DFT results

| Crystal | System | Functional | Remark | Result |
|---|---|---|---|---|
| clean W(110) | reaction [C8H17S]* + Hf(NMe2)4 → NMe2* + [C8H17S]Hf(NMe2)3 (Hf(NMe2)4 = tetrakis(dimethylamido)hafnium) at a full inhibitor layer of 1-octanethiol (bound by OctSH → C8H17S* + ½ H2; 6.1 per nm²), A = 1.48 nm² per cell | optB88-vdW//r2SCAN+rVV10 | not checked against measurements; an inhibitor lifts off the surface, over an unknown barrier; from a constrained structure, not a true saddle | E_TS relative to the separated reactants 10.19 eV; E_TS − E_IS, with the adsorbed state as initial state (IS) 10.89 eV |
| hydroxylated monoclinic HfO2(-111), with 2.3 terminal OH and 2.3 bridging OH per nm² | tetrakis(dimethylamido)hafnium adsorbed on a full inhibitor layer of (dimethylamino)trimethylsilane (bound by SiMe3(NMe2) + H* → SiC3H9* + C2H7N; 3.1 per nm²), less one molecule per cell,, 1.31 nm² cell, gas at 10 Pa | transition-state theory on ωB97M-V//r2SCAN+rVV10 | not checked against measurements; the reference layer relaxed to a lower form; with estimated vibrations | base-10 logarithm of the equilibrium fractional coverage of the intact adsorbate at 250 °C, without reactions -8.1 |
| bare Cu(111) | (ethylcyclopentadienyl)(pyrrolyl)ruthenium adsorbed on a full inhibitor layer of butanethiol (bound by BuSH → C4H9S* + ½ H2; 6.1 per nm²), less one molecule per cell,, 1.48 nm² cell | rev-vdW-DF2//r2SCAN+rVV10 | not checked against measurements | molecular E_ads, negative for exothermic adsorption -0.54 eV |
| clean Mo(110) | reaction HfCp2Me2 → HfC6H8* + C5H5* + CH3* (in which further bonds part too; HfCp2Me2 = bis(cyclopentadienyl)dimethylhafnium), 1.12 nm² slab cell, gas phase at 10 Pa | transition-state theory on r2SCAN+rVV10 | this method missed its lab check on sticking probabilities; a higher saddle may lie on the way; other bonds change too; the adsorbed molecule has a nearly broken bond; the saddle covers only part of the step; with estimated vibrations | log10 of the site-normalized net reaction rate in s⁻¹ at 150 °C, with competing channels neglected 4.1; log10 of the site-normalized net reaction rate in s⁻¹ at 250 °C, with competing channels neglected 4.1; log10 of the site-normalized net reaction rate in s⁻¹ at 350 °C, with competing channels neglected 4.1; log10 of the site-normalized net reaction rate in s⁻¹ at 450 °C, with competing channels neglected 4.0 |
| wurtzite CoO(0001) with 5.7 bridging OH per nm² (a model of cobalt's native oxide), carrying the product of Ru(EtCp)2 → C14H17Ru* + H* (by C-H scission, and then H2O leaves to the gas, taking the surface's OH with it) | H2 adsorbed, A = 1.40 nm² per cell | r2SCAN+rVV10 | the precursor's own reaction is doubtful | minimum adsorbate–surface H–H distance 2.41 Å; Bader charge of the adsorbate -0.01 e |
| La2O3(0001) (hexagonal, hydroxylated, 10.0 OH/nm²) | reaction O-H* + Ru(EtCp)2 → O-Ru(EtCp)* + EtCpH (Ru(EtCp)2 = bis(ethylcyclopentadienyl)ruthenium) at a full inhibitor layer of aniline (bound by aniline + OH* → C6H6N* + H2O; 3.3 per nm²), 1.20 nm² slab cell, gas phase at 10 Pa | transition-state theory on rev-vdW-DF2//r2SCAN+rVV10 | not checked against measurements; from a constrained structure, not a true saddle; the final products' energy is unknown; the slab has a lower form; the surface has many forms, and lower ones may exist; with estimated vibrations | log10 of the site-normalized net reaction rate in s⁻¹ at 150 °C, with competing channels neglected -60.7; log10 of the site-normalized net reaction rate in s⁻¹ at 250 °C, with competing channels neglected -49.4; log10 of the site-normalized net reaction rate in s⁻¹ at 350 °C, with competing channels neglected -41.7 |
| bare TiN(100) | reaction RuCpEt(CO)2 → Ru(C5H5)Et(CO)* + CO* (RuCpEt(CO)2 = dicarbonyl(cyclopentadienyl)(ethyl)ruthenium) at a full inhibitor layer of acetic acid (bound by AcOH → C2H3O2* + ½ H2; 5.6 per nm²), less one molecule per cell,, 1.78 nm² cell, gas at 10 Pa | transition-state theory on rev-vdW-DF2//r2SCAN+rVV10 | not checked against measurements; the product can fall back, so it assumes a further step that takes 1 s; with estimated vibrations | log10 of the site-normalized net reaction rate in s⁻¹ at 150 °C, with competing channels neglected -25.2; log10 of the site-normalized net reaction rate in s⁻¹ at 250 °C, with competing channels neglected -23.5; log10 of the site-normalized net reaction rate in s⁻¹ at 350 °C, with competing channels neglected -22.3 |
| methylated a-SiO2 slab modeling SiOCH, bearing 2.8 Si-CH3 groups and 1.4 OH groups per nm² | reaction O-H* + Cu(hfac)2 → O-Cu(hfac)* + Hhfac (Cu(hfac)2 = bis(hexafluoroacetylacetonato)copper), 2.90 nm² slab cell, gas phase at 10 Pa | transition-state theory on HSE06-D3(BJ)//r2SCAN+rVV10 | r2SCAN+rVV10 missed its lab check on sticking probabilities; one patch of a glass that a learned potential made; the slab may have a lower form | activation energy of the reaction from the adsorbed state, from the local Arrhenius slope at 250 °C 1.20 eV; log10(k/s⁻¹) from the adsorbed state at 250 °C 1.1; log10 γ (γ = reaction probability per collision) at 250 °C -7.6 |
| amorphous Si3N4 with 4.3 NH2 and 4.3 NH per nm², carrying the product of RuCpEt(CO)2 → RuC9H10O2* (with new covalent bonds) | H2 adsorbed, 1.16 nm² cell | rev-vdW-DF2//r2SCAN+rVV10 | not checked against measurements; one patch of a glass that a learned potential made; the reference surface relaxed to a lower form; the slab has a lower form | molecular E_ads, negative for exothermic adsorption -0.08 eV |
| amorphous InGaZnO4 with 6.9 OH per nm² | bis(cyclopentadienyl)ruthenium adsorbed, 1.16 nm² cell | transition-state theory on HSE06-D3(BJ)//r2SCAN+rVV10 | not checked against measurements; one patch of a glass that a learned potential made; the slab has a lower form | Arrhenius E_des for intact molecular desorption at 250 °C 0.97 eV; log10 of the first-order rate constant for molecular desorption in s⁻¹ at 150 °C 4.9; log10 of the first-order rate constant for molecular desorption in s⁻¹ at 250 °C 7.2; log10 of the first-order rate constant for molecular desorption in s⁻¹ at 350 °C 8.7; log10 of the first-order rate constant for molecular desorption in s⁻¹ at 450 °C 9.7 |
| Si(100)-(2×1):NH2,H (one pair per dimer, NH2 confined to one side of the dimer row) | reaction Si-H* + MoCl5 → Si-Cl* + MoHCl4, A = 1.18 nm² per cell | rev-vdW-DF2//r2SCAN+rVV10 | r2SCAN+rVV10 missed its lab check on barriers | E_TS relative to the separated reactants -0.54 eV |
| clean Ru(0001) | reaction HfCl4 → HfCl4* (between the inhibitors) at a full inhibitor layer of (dimethylamino)dimethyl(octyl)silane (bound by SiMe2(nOct)(NMe2) → SiC12H28N* + ½ H2; 1.9 per nm²), A = 1.57 nm² per cell | r2SCAN+rVV10 | not checked against measurements; the inhibitors move aside, over an unknown barrier | reaction energy from the separated reactants to the adsorbed products -2.44 eV |
| a-Al2O3 with 7.2 F/nm² | MoCl5 adsorbed, A = 1.11 nm² per cell | HSE06-D3(BJ)//r2SCAN+rVV10 | not checked against measurements; includes a rearrangement of the surface; one patch of a glass that a learned potential made; the adsorbed molecule has a nearly broken bond; the slab has a lower form | molecular E_ads, negative for exothermic adsorption -1.80 eV |
| model native oxide of Mo: a-MoO3, 4.1 OH nm⁻² | reaction O-H* + Ru(EtCp)(dmpd) → O-Ru(dmpd)* + EtCpH (Ru(EtCp)(dmpd) = (2,4-dimethylpentadienyl)(ethylcyclopentadienyl)ruthenium), A = 1.46 nm² per cell | HSE06-D3(BJ)//r2SCAN+rVV10 | r2SCAN+rVV10 missed its lab check on barriers; a spin crossing wasn't calculated; an approximate top, which may be no true saddle; an electron probably moves on adsorption; its electronic state is in doubt; one patch of a glass that a learned potential made; the adsorbed molecule is an ion; the path was followed in a higher electronic state | E_TS − E_IS, with the adsorbed state as initial state (IS) 1.83 eV |
| 4H-SiC(0001), with one H on each top Si atom | reaction Si-H* + Hf(NEtMe)4 → Si-Hf(NEtMe)3* + HNEtMe (Hf(NEtMe)4 = tetrakis(ethylmethylamido)hafnium), 1.56 nm² cell, gas at 10 Pa | transition-state theory on optB88-vdW//r2SCAN+rVV10 | r2SCAN+rVV10 missed its lab check on sticking probabilities; a lower path may exist; on the hexagonally stacked one of this polytype's two terraces; the saddle may be that of another motion | log10 of the site-normalized net reaction rate in s⁻¹ at 150 °C, with competing channels neglected -16.9; log10 of the site-normalized net reaction rate in s⁻¹ at 250 °C, with competing channels neglected -14.6; log10 of the site-normalized net reaction rate in s⁻¹ at 350 °C, with competing channels neglected -13.0; log10 of the site-normalized net reaction rate in s⁻¹ at 450 °C, with competing channels neglected -11.9 |
| bare cubic TaN(100), distorted | reaction Hf(NMe2)4 → C8H23HfN4* + H* (by C-H scission, on the surface's metal atoms; Hf(NMe2)4 = tetrakis(dimethylamido)hafnium) at a full inhibitor layer of aniline (bound by aniline → C6H6N* + ½ H2; 3.9 per nm²), less one molecule per cell,, A = 1.54 nm² per cell | r2SCAN+rVV10 | not checked against measurements; its electronic state is in doubt; the ideal slab's distortion is peculiar to this cell | reaction energy from the separated reactants to the adsorbed products -2.15 eV |
| hydroxylated rutile SnO2(110), with 4.7 terminal OH and 4.7 bridging OH per nm² | reaction O-H* + Ru(EtCp)2 → O-Ru(EtCp)* + EtCpH (Ru(EtCp)2 = bis(ethylcyclopentadienyl)ruthenium) at a full inhibitor layer of (dimethylamino)trimethylsilane (bound by SiMe3(NMe2) + H* → SiC3H9* + C2H7N; 2.3 per nm²), less one molecule per cell,, 1.29 nm² cell, gas at 10 Pa | transition-state theory on optB88-vdW//r2SCAN+rVV10 | not checked against measurements; sensitive to the slab's thickness; with estimated vibrations | Arrhenius activation energy of the gaseous product's desorption step, 250 °C 1.70 eV; log10 k in s⁻¹ for the product desorption step at 250 °C 0.9 |
| amorphous TiO2 with 4.1×10¹⁴ OH/cm² | reaction O-H* + Mo(C6H6)2 → O-Mo(C6H6)(C6H6·H)*, A = 1.46 nm² per cell | r2SCAN+rVV10 | this method missed its lab check on barriers; a lower path may exist; a structure isn't fully relaxed; one patch of a glass that a learned potential made; the path was followed in a higher electronic state | E_TS relative to the separated reactants 0.32 eV |
| amorphous WO3 with 4.1 OH per nm² (a model of tungsten's native oxide), carrying the product of O-H* + MoOCl4 → O-MoOCl3* + HCl | H2 adsorbed, 1.46 nm² cell | transition-state theory on HSE06-D3(BJ)//r2SCAN+rVV10 | not checked against measurements; one patch of a glass that a learned potential made; the precursor's own reaction is doubtful; the reference surface relaxed to a lower form | Arrhenius E_des for intact molecular desorption at 250 °C 0.04 eV; log10 of the first-order rate constant for molecular desorption in s⁻¹ at 150 °C 12.4; log10 of the first-order rate constant for molecular desorption in s⁻¹ at 250 °C 12.5; log10 of the first-order rate constant for molecular desorption in s⁻¹ at 350 °C 12.6; log10 of the first-order rate constant for molecular desorption in s⁻¹ at 450 °C 12.6 |